Computed values

V5B6 in Cmmm, +2.4% biaxial strain in the (001) plane by GGA-PBEsol → density of states within about 0.4 eV of the Fermi level 0.393 states/eV per atom, energy relative to the unstrained cell 19.39 meV/atom, mean in-plane stress, positive in tension 14.68 GPa
C5H7F2N5 in Pnma by sX-LDA → theoretical smallest direct gap 4.152 eV, hole mass (harmonic mean over directions) 3.239 m_e
Pt5Cr in Pm by GGA-PBEsol → net moment 0.0 μB/atom
InFeY in C2/m, at 4 GPa by GGA-PBEsol → lattice constant a 12.72 Å, lattice constant b 3.765 Å, lattice constant c 5.018 Å, density 7.370 g/cm³, mean distance to the nearest neighbour 2.488 Å, shortest distance from In to its first shell of neighbours 2.657 Å
CuSbSe in Pmn21 by r²SCAN → energy of formation -0.1 eV/atom
Zn3Au5 in P4/mmm, +1% biaxial strain in the (001) plane by r²SCAN+D4 → volume 16 Å³/atom
Rh2NpGe2 in I4/mmm, +1.5% uniaxial strain along [001] by LDA → density of states within about 0.2 eV of the Fermi level 2.074 states/eV per atom, spin polarisation near the Fermi level 76.99 %, largest spin moment on one atom 3.542 μB, energy relative to the unstrained cell 1.979 meV/atom, uniaxial stress, positive in tension 2.766 GPa
caesium diuranate in C2/m, +2.25% biaxial strain in the (001) plane, other dimensions held by HSE → theoretical band gap 3.5 eV
Zr2Pd2Sn in P4/mbm by GGA-PBEsol → volume 19 Å³/atom
scheelite-type calcium molybdenum oxide by LDA → mean electron mass 2.48 m_e
C6H6Br2N2O in P-1 by optB88-vdW → theoretical band gap 2.7 eV
8H-SiC in P63mc, -1.6% biaxial strain in the (11-20) plane by TASK → theoretical smallest direct gap 3.604 eV; vs expt.: unstrained SiC (3C, F-43m): smallest direct gap 6.0 eV (298 K)